{"formula": "N2H4(ads) on Rh(211) precovered with cyclopentadienyl (Cp) groups at 1.7 per nm²", "case": "in-plane cell area 1.78 nm²", "xc": "optB88-vdW//rev-vdW-DF2", "remark": "the same calculation in rev-vdW-DF2 missed its lab check on clean surfaces; the search may have missed a lower arrangement of the layer", "E_ads (negative if bound) [eV]": -1.45}
{"formula": "C2H4 adsorbed on fluorinated bixbyite Y2O3(111), with 3.1 bridging F per nm²", "case": "coverage 0.52 per nm², intact", "xc": "r2SCAN+rVV10", "remark": "not checked against measurements", "adsorption energy E_ads (negative = exothermic) [eV]": -0.57}
{"formula": "SiCl2 adsorbate on Si-terminated Mo3Si(110) bearing 8.9 C atoms nm⁻²", "case": "in-plane cell area 1.35 nm²", "xc": "r2SCAN+rVV10//rev-vdW-DF2", "remark": "the same calculation in rev-vdW-DF2 missed its lab check on clean surfaces; the surface itself rearranges; an adsorbed state may be short-lived; may include a further rebuilding of the surface", "E_ads (negative if bound) [eV]": -2.25, "adsorption energy difference from the bare surface (positive if weaker) [eV]": 0.42}
{"formula": "O3 on CO-precovered Ir(111) (7.8 CO/nm²)", "case": "in-plane cell area 1.03 nm²", "xc": "optB88-vdW//rev-vdW-DF2", "remark": "the same calculation in rev-vdW-DF2 missed its lab check on clean surfaces; the layer rearranges into a higher form than its reference, and a lower one may exist; an adsorbed state may be short-lived; it may split as it lands", "E_ads (negative if bound) [eV]": -2.40, "adsorption energy difference from the bare surface (positive if weaker) [eV]": 0.33}